Task: estimate the LDA result for Hf2S (P63/mmc, #194) (+2.4% biaxial strain parallel to (10-10)).
Answer: E(ε) − E(0) 17.06 meV/atom and mean in-plane stress (negative in compression) 6.192 GPa

Q: What does PET-OMat-S (machine-learned potential) give for ordered In0.25Ga0.75As0.5Sb0.5 (R3m, #160) (-1.5% biaxial strain parallel to (11-20))?
A: The E(ε) − E(0) is 3.784 meV/atom and the mean in-plane stress (negative in compression) is -1.447 GPa.